| Crystal | Space group | System | Functional | Remark | Result |
|---|---|---|---|---|---|
| TaNb3Pd8 | C2/m | - | revTPSS | - | electronic density of states near the Fermi level (within about 0.4 eV) 0.633 states/eV per atom |
| Mo3TaSe7Te | P3m1 | - | rVV10 | - | electronic density of states near the Fermi level (within about 0.4 eV) 0.264 states/eV per atom; Hill shear modulus 28.35 GPa; Hill Young's modulus E_H 71.18 GPa; C11 150.2 GPa; C12 42.53 GPa; C13 13.54 GPa |
| CrNi2S4 | I-42m | - | TASK | - | electronic density of states near the Fermi level (within about 0.4 eV) 0.765 states/eV per atom |
| Hg2ZnTe3 | I2_12_12_1 | - | PBEsol+D3(BJ) | - | electronic density of states near the Fermi level (within about 0.4 eV) 0.076 states/eV per atom |
| Pt2NiAl | P4/mmm | - | LAK | - | electronic density of states near the Fermi level (within about 0.4 eV) 0.447 states/eV per atom; spin polarization near the Fermi level -51.55 %; highest spin magnetic moment among all atomic sites 0.796 μB |
| AgAuCaGe2 | F222 | - | LDA | - | electronic density of states near the Fermi level (within about 0.4 eV) 0.310 states/eV per atom |
| AlMoTa2N2 | P4/nmm | - | HSE06 | - | electronic density of states near the Fermi level (within about 0.4 eV) 0.236 states/eV per atom |
| GeSi5C5Sn | P3m1 | at 10 GPa | GFN1-xTB (tight binding) | - | electronic density of states near the Fermi level (within about 0.4 eV) 0.086 states/eV per atom |
| Fe2InCu3S6 | C2 | - | r2SCAN | not the ground state | electronic density of states near the Fermi level (within about 0.4 eV) 0.438 states/eV per atom; spin polarization near the Fermi level -22.61 %; highest spin magnetic moment among all atomic sites 3.491 μB |
| TaMg2O3 | P-3m1 | - | HSE06 | doubtful: a missing or small moment may come from starting with too little spin, or none | electronic density of states near the Fermi level (within about 0.4 eV) 0.114 states/eV per atom |
| W3Ta2HfC6 | P4/mmm | - | LDA | - | electronic density of states near the Fermi level (within about 0.4 eV) 0.393 states/eV per atom |
| Bi2Ba2O5 | Ima2 | same cell size and shape as Ba2In2O5 | PBEsol | - | electronic density of states near the Fermi level (within about 0.4 eV) 0.144 states/eV per atom |